Computed values

Calculations on Al1 B4 Ti1 (P6/mmm) with DFT (r2SCAN) yield an Allen–Dynes logarithmic average frequency of 51.3 meV and a twice the first moment of the Eliashberg function α²F(ω) in r2SCAN of 1200 meV².